According to revPBE, AlGa3P4 (P-43m) has an energy of mixing from GaP and AlP in the F-43m structure of 1.680 meV/atom.